DFT results

With DFT-r2SCAN, we obtain for ordered K0.5Na0.5P3 (space group P1) a density of 1.95 g/cm³, an energy above competing phases of 24 meV/atom and a cohesive energy of 3.17 eV/atom.